Simulation summary

Q: What does DFT-r2SCAN give for wurtzite ZnO alloyed with Mg at 16.7% of the cation sites (single-domain (0001) epitaxial film, +3% biaxial strain, alloy modeled by one Zn40Mg8O48 SQS) (remark: the same calculation in r2SCAN+rVV10 missed its lab check)?
A: The d33,f along the film normal is 13.43 pm/V.

Task: estimate the r2SCAN+rVV10 result for HfO2, polar orthorhombic phase (Pca21) (film orientation (111), biaxial strain +3%, domain state: single, tensor axes: 1 = long axis, 3 = P direction from the fluorite reference) (remark: not checked against measurements).
Answer: d33,f along the film normal -0.38 pm/V